Computed values

We ran N12 on Sr2SnS3Se (Ama2, no. 40) and found that its effective mass of electrons is 0.40 mₑ.
We ran PBEsol on SrZn2O3 (Immm, no. 71) (-3% (001) biaxial strain) and found that its energy relative to the unstrained structure is 15.08 meV atom⁻¹ and its ⟨σ∥⟩ (tension positive) is -6.242 GPa.
We ran r2SCAN on RbKO2 (C2/c, no. 15) and found that its lowest ω_opt(Γ) (< 0 if imaginary) is 66.83 cm-1.
When Sr2TeI2 (P-3m1, no. 164) ((0001) plane strained biaxially by +2%, remaining dimensions unchanged) is calculated with rVV10 (remark: without LO-TO splitting), the maximum zone-center phonon frequency (no LO-TO splitting) is 142 cm-1.
We ran PET-OMat-S (machine-learned potential) on V6Al2C (Immm, no. 71) (remark: doubtful) and found that its lowest ω_opt(Γ) (< 0 if imaginary) is 107.2 cm-1.
We ran r2SCAN on cubic ZrN (-1.2% [001] uniaxial strain) and found that its ρλ perpendicular to the c-axis is 6.707 10⁻¹⁶ Ω m², its ρλ along the c-axis is 6.577 10⁻¹⁶ Ω m², its energy relative to the unstrained structure is 2.940 meV atom⁻¹ and its stress along the uniaxial loading direction (positive for tension) is -6.660 GPa.
We ran r2SCAN on MgPbPAs (I2_12_12_1, no. 24) and found that its effective mass of electrons is 0.06 mₑ.
When BaTa2O6 (P-31m) is calculated with PET-OMAD-S (machine-learned potential), the average volume per atom is 15 Å³/atom.
We ran r2SCANh on Mg3BN3 (P4/mmm, no. 123) (pressurized to 16 GPa) and found that its theoretical Eg (direct) is 1.414 eV.
We ran r2SCAN on Cs2AgTlCl5F (I4mm, no. 107) and found that its average volume per atom is 28 Å³/atom.
We ran r2SCAN on Pb3S2Se (C2/c, no. 15) (-0.8% (001) biaxial strain) and found that its a is 7.337 Å, its unit-cell edge length b is 12.73 Å, its unit cell dimension c is 7.449 Å, its ρ_calc is 7.730 g/cm^3, its nearest-neighbor distance averaged over all atoms is 2.978 Å and its distance from sulfur to the closest atom in its first coordination shell is 2.950 Å.
We ran PET-OMAD-S (machine-learned potential) on NbTa3 (P4/mmm, no. 123) (remark: without LO-TO splitting) and found that its maximum zone-center phonon frequency (no LO-TO splitting) is 192 cm-1.
We ran N12 on AlScGa (P6_3/mmc, no. 194) (constrained to the MgScGa lattice) and found that its mean density of states in a window of roughly ±0.2 eV centred on EF is 0.722 states/eV per atom.
When TaZn (P4/mmm) is calculated with PET-MAD-S 1.6 (machine-learned potential), the average volume per atom is 16 Å³/atom.
When Ta2Ti2GeSi (P4mm) is calculated with r2SCAN, the intrinsic resistivity at 300 K is 19 μΩ cm.
We ran LDA on CuAu-ordered CuInS2 (P-4m2) (+0.5% biaxial strain in the (001) plane) and found that its lowest ω_opt(Γ) (< 0 if imaginary) is 68.29 cm-1.